orthorhombic Ag2GeS3 (Cmc21, orthorhombic) by r2SCAN -> ΔEf -0.30 eV atom⁻¹; vs measured: formation enthalpy = -198 kJ/mol, or -0.342 eV/atom (298 K, EMF)
double perovskite Ba2GdSbO6 by PBE -> ΔEf -2.65 eV atom⁻¹